Computed values

Compound	Symmetry	Method	Result
Zn3Ir2Sr4	C2/m	DFT (r2SCAN)	elastic tensor component C11 61.1 GPa; elastic tensor component C12 33.6 GPa; elastic tensor component C13 19.9 GPa; elastic tensor component C22 80.1 GPa; elastic tensor component C23 19.8 GPa; elastic tensor component C33 47.8 GPa
Sn2AgLi2	I41/amd	DFT (r2SCAN)	real permittivity ε′ at 633 nm 2.2; imaginary part of the relative permittivity at 633 nm 8.9
Bi2F7	P21/m	r2SCAN+rVV10	electron effective mass along b 3.0 m_e; electron effective mass at 31° from [10−1] 7.8 m_e; electron effective mass at 14° from [101] 9.6 m_e
MoTe2O7	P21/c	DFT (r2SCAN)	conduction-band density-of-states effective mass 5.9 m_e; N_C (300 K) 3.6e+20 cm⁻³; energy separation between the two lowest conduction bands 0.01 eV; m_h* 5.7 m_e; valence band DOS mass 6.8 m_e; hole effective density of states (Nv) at 300 K 4.4e+20 cm⁻³
La3Sb5O12	I-43m	DFT (r2SCAN)	mean atoms-in-molecules (AIM) basin volume for La 18.4 Å^3; mean atoms-in-molecules (AIM) basin volume for Sb 23.3 Å^3; mean atoms-in-molecules (AIM) basin volume for O 14.9 Å^3
Bi2YO4Cl	P4/mmm	DFT (r2SCAN)	magnitude of the Cl quadrupole coupling constant 1.12 MHz; frequency of the uppermost Cl NQR line 0.559 MHz
FeSr2F6	P21/c	r2SCAN+U	shortest Fe–F bond length 1.98 Å; shortest Sr–F bond length 2.46 Å
C16H14CdN6S4	P-1	r2SCAN+rVV10	effective mass of electrons 9.70 m_e
Pd6FeY	P4/mmm	DFT (r2SCAN)	shortest Fe–Pd bond length 2.71 Å; Pd–Pd nearest-neighbor distance 2.71 Å; shortest Y–Pd bond length 2.83 Å
Ti5Rh6Sn	Immm	DFT (r2SCAN)	shortest Ti–Rh bond length 2.60 Å; shortest Rh–Sn bond length 2.67 Å
TlCoF5	C2/c	r2SCAN+U	effective mass of electrons 0.58 m_e
Pt2Rh2Co3	C2/m	DFT (r2SCAN)	ρλ along the worst axis 9.95 ×10⁻¹⁶ Ω m²; spin polarization P of the electric current 17 %
Ga8Pt3Y3	C2/m	DFT (r2SCAN)	density of states at the Fermi energy 0.30 per eV per atom
Pt3PdBa2	R-3m	DFT (r2SCAN)	real permittivity ε′ at 633 nm 5.1; imaginary part of the relative permittivity at 633 nm 26
U3O6S2	Amm2	r2SCAN+U shifted to the HSE06 gap	RI at 589 nm (along a) 2.64; refractive index along the b axis at 589 nm 3.91; c-axis refractive index at 589 nm 3.96
Al5Pd2Y	Immm	DFT (r2SCAN)	shortest Pd–Al bond length 2.43 Å; shortest Y–Pd bond length 3.15 Å
Zn2Mg3	Immm	DFT (r2SCAN)	theoretical band gap 0.00 eV
BiP3O9	P21/c	r2SCAN shifted to the HSE06 gap + SOC	energy at which direct absorption first reaches 1 per micrometre 5.16 eV; theoretical excess of the optical onset over the energy gap 0.03 eV; energy at which direct absorption first reaches 10 per micrometre 5.32 eV; linear absorption coefficient (direct transitions, 589 nm) 0.00 per μm; ideal solar cell efficiency for a 0.5 μm thick absorber with direct absorption only 0.0 %
AmSr2SbO6	P21/c	DFT (r2SCAN)	effective mass of electrons 9.80 m_e
CePd2Al3	P6/mmm	DFT (r2SCAN)	λ_dip (reflectance) 480 nm; R at the reflectance dip 36 %
IrRhYB2	I-4m2	DFT (r2SCAN)	⟨ε_2^inter⟩ (800–2500 nm) 15
MnLi2GeSe4	Pc	DFT (r2SCAN)	ΔE_f -0.93 eV/atom
Nb3ZrMg2N6	C2/m	DFT (r2SCAN)	density of states at the Fermi energy 0.29 per eV per atom
Sn2Au6Sb	C2/m	DFT (r2SCAN)	elastic tensor component C46 0.1 GPa